DFT results

According to DFT (PBEsol), a (110) slab of Ti-In-Al compound Ti2InAl [P4/mmm, No. 123] (4.1 Å film) has a density of states N(E) averaged over approximately EF ± 0.2 eV of 2.215 states/eV per atom.

According to r2SCAN meta-GGA, the (110) surface of AgSnBi [I4mm] (11.9 Å film) has a density of states N(E) averaged over approximately EF ± 0.2 eV of 0.368 states/eV per atom.

At the MS-PBEl level, the Ag-Cu-In compound Ag4CuIn [Amm2, No. 38] shows a density of states N(E) averaged over approximately EF ± 0.2 eV of 0.291 states/eV per atom.

At the DFT-LDA level, a (10-10) slab of Co-Ni-Ga compound CoNi2Ga6 [P-3m1, No. 164] (13.8 Å film) shows a density of states N(E) averaged over approximately EF ± 0.2 eV of 0.561 states/eV per atom.

At the DFT (PBEsol) level, a (001) slab of palladium selenide (Pd3Se4) [C2/m, No. 12] (11.1 Å film) shows a density of states N(E) averaged over approximately EF ± 0.2 eV of 0.572 states/eV per atom.

According to r2SCAN+SOC, a (10-10) slab of Ca-Pd-Bi compound Ca6PdBi2 [P-62m, No. 189] (14.5 Å film) has a density of states N(E) averaged over approximately EF ± 0.2 eV of 0.554 states/eV per atom.

According to HSE06 hybrid DFT, the Hf-Nb-Sn compound HfNbSn [I4/mmm, No. 139] has a density of states N(E) averaged over approximately EF ± 0.2 eV of 0.368 states/eV per atom.

At the r2SCAN+SOC level, magnesium iridium antimonide (Mg2Ir3Sb) [P-3m1, No. 164] (remark: doubtful: the average over energy may be far from the value at the Fermi level itself, and can even change the other way) shows a density of states N(E) averaged over approximately EF ± 0.2 eV of 0.428 states/eV per atom.